First-principles data

When a surface Cu atom (bonded to H and 9 Cu; level with the adsorbate-free surface's top heavy atom; one of 3 alike) beside reacted SiH3(OH) (split into H3OSi (on Cu) and H (on Cu)) on clean (111) surface of copper (adsorbate coverage of 1.14 per nm²) is calculated with r2SCAN on r2SCAN+rVV10 geometries (remark: other products may be lower), the ground-state QTAIM charge of Cu is 0.08 e, the Bader charge on core-ionised Cu, counting the hole's positive charge is 0.57 e and the initial-state Cu 2p3/2 CLS range over like atoms (max − min) is 0.06 eV.
We ran r2SCAN on r2SCAN+rVV10 geometries on a surface Cu atom (bonded to O; 2.8 Å below the adsorbate-free surface's top heavy atom) beside reacted Si2Cl6 (split into Cl4Si2 (on Cu and O) and 2 × Cl (on Cu)) on bare Cu2O(111) (coverage 0.81 per nm²) (remark: another termination may be more stable; the surface is metastable, as it has a lower form; other products may be lower) and found that its ground-state QTAIM charge of Cu is 0.28 e.
We ran r²SCAN on the Cu interstitial (Cu_i) in cubic NiSi2 (space group Fm-3m) and found that its net Bader charge of copper is 0.13 e, its local magnetic moment on Cu is 0 Bohr magnetons, its relaxation volume ΔV_rel is 10.9 Å^3, its shortest copper-silicon distance is 2.44 Å and its shortest copper-nickel distance is 2.69 Å.
We ran r²SCAN on a Cu-on-Rh substitution (CuRh) in cubic RhAl (space group Pm-3m) and found that its net Bader charge of copper is -0.90 e, its local magnetic moment on Cu is 0 Bohr magnetons, its relaxation volume ΔV_rel is -0.1 Å^3, its shortest copper-aluminum distance is 2.56 Å and its shortest copper-rhodium distance is 2.98 Å.